## HfNiGe2 in Pmn21, (100) surface, 7.8 Å film
r²SCAN results
E_vac − EF: 4.27 eV